Compound & Symmetry & Theory & Density [g/cm³] & Energy above competing phases [meV/atom] & States at Fermi level [per eV per atom] \\
\hline
PbPtSe & No. 29 & vdW-DF3-opt2 & 11.94 & 30 & 0.16 \\